Task: estimate the r2SCAN result for tetragonal Sc2AuZn2 intermetallic (#107).
Answer: N(EF) 0.46 per eV per atom

Task: estimate the r2SCAN result for YGe (I41/amd).
Answer: N(EF) 0.64 per eV per atom

Q: What does r2SCAN give for tetragonal Sr2RhPt3Sb4 (strontium rhodium platinum antimonide) (#115)?
A: The N(EF) is 0.57 per eV per atom.

Task: estimate the r2SCAN result for monoclinic CuAl intermetallic (#12).
Answer: N(EF) 0.23 per eV per atom

Task: estimate the r2SCAN result for monoclinic Hf2Se3 (hafnium selenide) (#12).
Answer: N(EF) 0.43 per eV per atom

Task: estimate the r2SCAN result for tetragonal MnAu6In2 intermetallic (#136).
Answer: N(EF) 0.33 per eV per atom

Task: estimate the r2SCAN result for tetragonal SrLa4Ag5 intermetallic (#123).
Answer: N(EF) 0.73 per eV per atom

Q: What does r2SCAN give for Ag2AuZn2 (C2/m)?
A: The N(EF) is 0.24 per eV per atom.

Task: estimate the r2SCAN result for tetragonal MgCuAu2 intermetallic (#123).
Answer: N(EF) 0.29 per eV per atom

Task: estimate the r2SCAN result for triclinic Mg4Ag2ZnGa2 intermetallic (#2).
Answer: N(EF) 0.24 per eV per atom

Task: estimate the r2SCAN result for Au2HfAl (P63/mmc).
Answer: N(EF) 0.44 per eV per atom

Task: estimate the r2SCAN result for hexagonal Zr3Ti2Al3 intermetallic (#193).
Answer: N(EF) 0.97 per eV per atom